First-principles data

## precursor complex for gas-phase conversion of HfCl4 and SiF(OSiH3)3 into HfCl3F and SiCl(OSiH3)3, singlet; second reactant: a molecular model of a fluoride; surface modeled: silica
ωB97X-D3(BJ) results
separation of the silicon and chlorine atoms between which the reaction forms a bond: 3.51 Å
Si-Cl MBO (bond formed on reaction): 0.04

## transition state for SiCl(CH3)3 + Si(NH2)4 → Si(CH3)3(NHSi(NH2)3) + HCl in the gas phase, singlet path, step 1 of 2; second reactant: a molecular model of an amino group; surface modeled: silicon nitride
ωB97X-D3(BJ) results
d(Si–Cl) for the bond broken by the reaction: 2.32 Å
Mayer bond order (MBO) of the Si–Cl bond cleaved during the reaction: 0.73
d(H–N) for the bond broken by the reaction: 1.02 Å
Mayer bond order (MBO) of the H–N bond cleaved during the reaction: 0.91
separation of the silicon and nitrogen atoms between which the reaction forms a bond: 2.07 Å
Si-N MBO (bond formed on reaction): 0.61

## second transition state in the aqueous cleavage of the Si-Cl bond of SiCl3-Cl by OH⁻, 3 further explicit waters, etchant at 1 mol/L, associative path; at this point: Si-Cl breaks
B3LYP-D4/C-PCM results
Si–Cl distance to the leaving group: 2.473 Å
magnitude of the imaginary frequency ν‡: 40 cm-1

## ligand redistribution SiHCl3(g) + SiH(CH3)3(g) → SiH2Cl2(g) + SiCl(CH3)3(g)
ωB97X-D3(BJ) results
r(Si–Cl) of the reacting bond in the first reactant: 2.03 Å
Mayer bond order of the reacting Si-Cl bond in the first reactant: 1.22
Hirshfeld charge of Si in the first reactant: 0.35 e
separation between the Si and H atoms of the second reactant's reacting bond: 1.49 Å
BO_Mayer(Si–H) of the reacting bond in reactant 2: 0.94
Hirshfeld charge at the Si center of the second reactant: 0.36 e

## gaseous SiCl(SH)⁻, doublet, anion of: chloro(sulfanyl)silicon
ωB97X-D3(BJ) results
Si–Cl distance: 2.229 Å
Si–S distance: 2.239 Å
angle Cl-Si-S: 99 deg

## gaseous SiCl3
PBE0-D3(BJ) results
Si-Cl bond length (central atom to ligand): 2.043 Å
intrinsic atomic orbital charge on the central Si: 0.83 e
QTAIM charge on the central Si: 2.20 e

## gaseous SiCl2(NH2)2⁺, doublet, cation of: diaminodichlorosilane
ωB97X-D3(BJ) results
distance from central Si to ligand Cl: 1.980 Å
distance from central Si to ligand N: 1.737 Å
bond angle ∠(Cl–Si–Cl): 118 deg
angle Cl-Si-N: 111 deg
bond angle ∠(N–Si–N): 93 deg

## reactant complex (RC) of the silylation ScCl3(g) + Si2H6(g) → Sc(SiH3)Cl2(g) + SiH3Cl(g), singlet state
ωB97X-D3(BJ) results
separation of the silicon and chlorine atoms between which the reaction forms a bond: 3.51 Å
Si-Cl MBO (bond formed on reaction): 0.03

## intermediate in the aqueous cleavage of the Si-Cl bond of Si(OSiH3)2(OH)-Cl (a cluster model of SiO2 with leftover Cl) by F⁻, 3 further explicit waters, etchant at 1 mol/L, associative path; at this point: adduct
B3LYP-D4/C-PCM results
Si–Cl distance to the leaving group: 2.480 Å
internuclear separation R(Si–F) of the new bond: 1.715 Å
angle of the new bond relative to the bond to the leaving group: 179 deg

## the first transition state in the aqueous cleavage of the Si-Cl bond of SiCl2(OH)-Cl by F⁻, 3 further explicit waters, etchant at 1 mol/L, associative path; at this point: Si-F forms
B3LYP-D4/C-PCM results
Si–Cl distance to the leaving group: 2.099 Å
magnitude of the imaginary frequency ν‡: 190 cm-1
length of the partially formed Si-F bond: 2.415 Å
angle between the incoming and leaving groups at the reaction center: 173 deg

## gaseous SiCl2(SMe2)⁺, doublet, cation of: dichloro(dimethyl sulfide)silicon
ωB97X-D3(BJ) results
distance from central Si to ligand Cl: 2.005 Å
Si–S distance: 2.245 Å
bond angle ∠(Cl–Si–Cl): 114 deg
minimum Cl-Si-S angle: 102 deg
widest Cl–Si–S angle: 106 deg

## transition state for TiCl4 + Si(CH3)(OSiH3)3 → Ti(CH3)Cl3 + SiCl(OSiH3)3 in the gas phase, singlet path; second reactant: a molecular model of a methyl; surface modeled: a low-k organosilicate
ωB97X-D3(BJ) results
remark: another of the model's groups binds in the highest saddle, which may lie too low
r_Si–Cl (forming bond): 2.15 Å
Mayer bond order between the bond-forming Si and Cl atoms: 0.86